r2SCAN run on MnCrAlO4 spinel (Imma), neutral Al vacancy (V(Al)), supercell size: 28 atoms finished: calculated widest band gap in the vicinity of the Fermi level = 1.749 eV, calculated energy of the lowest unoccupied state relative to the highest occupied state = 0.000 eV
PBEsol run on rhombohedral AgCu6 (R-3), In substituting for Ag (In(Ag)), on 1 of 4 sublattice sites finished: average DOS within approximately ±0.4 eV of the Fermi level = 0.294 states/eV per atom
LAK run on chalcopyrite LiAlTe2, (110)-oriented surface, 15.7 Å thick film finished: CBM depth below vacuum = 3.31 eV
r2SCAN run on orthorhombic BaSrBi2Cu2S6 (Amm2) finished: strong-absorption onset (α = 10 μm⁻¹) = 2.330 eV, power reflection coefficient at 589 nm = 31.55 %, 589 nm refractive index = 3.549, extinction coefficient at 589 nm = 0.216, 193 nm refractive index = 1.480, extinction coefficient at 193 nm = 1.972